the reaction Ti(N(CH3)2)3(Cp)* → Ti(N(CH3)2)2(Cp)* + N(CH3)2* on N/Ti-terminated TiN(100) was studied in rev-vdW-DF2, where its transition-state Ti–N bond length for the bond being broken equals 2.78 angstrom, its imaginary frequency of the transition state (magnitude, rigid slab) equals 148 cm⁻¹, its net adsorbate charge at the transition state from Bader analysis equals -0.49 e and its ZPVE correction to the forward barrier height equals 0.03 eV.